First-principles data

HSE06 gives Ga3Al3As5Sb (P3m1) (-2% biaxial strain in the (0001) plane) a calculated energy band gap of 0.75 eV.